| Formula | Space group | Functional | Theoretical E_gap [eV] |
|---|---|---|---|
| CsLiTeBr6 | P312 | HSE | 3.34 |